Simulation summary

monoclinic Cu7PdO6 in C2/m by r2SCAN+U => energy above competing phases 25 meV/atom
Fe6InRh5O18 in P3 by r2SCAN+U => energy above competing phases 26 meV/atom